crystal & space group & functional & result \\
\hline
Zn$_2$SnGeP$_4$ & I-4 & r2SCAN+rVV10 & E$_f$ -0.27 eV per atom \\
PbCrO(BO3) & Pnma & r2SCAN+U & shear modulus 49 GPa; E-modulus 124 GPa \\